DFT results

Formula & Symmetry & Case & Theory & Result \\
\hline
PtSnNb2S8 & - & sheet & optB88-vdW & DOS within ~0.4 eV of EF 0.327 states/eV per atom \\
Sc10Ge3Te3 & P-62m & Bi-for-Sc substitution (BiSc) (next to 3 Ge, 10 Sc and 2 Te), on 1 of 20 sublattice sites & DFT-PBEsol & ΔE_sub 1.75 eV \\
MgCe2Si2 & P4/mbm & neutral Ce vacancy (VCe), 30 atoms per supercell, pure elements as reference & MACE-MPA-0 (machine-learned potential) & E_f 2.80 eV \\
CoNi2RuCu3 & Imm2 & - & PET-OMat-S (machine-learned potential) & Hill-averaged shear modulus GH 67.25 GPa; Young's modulus E in the Hill approximation 179.2 GPa; highest Gamma-point phonon wavenumber of the calculated cell 259.1 cm⁻¹; formation energy referenced to the Imm2 phases of CoNi3Cu3 and CoRu3Cu3 58.13 meV per atom; Poisson's ratio (Voigt–Reuss–Hill average) 0.332; longitudinal sound speed in the polycrystalline material 5.326 km/s \\